{"compound": "hexagonal Ga2ScN3", "space_group": "P63mc", "system": "F_i^0, relative to the pure elements, supercell of 48 atoms", "method": "GGA-PBE", "E_f [eV]": -0.95}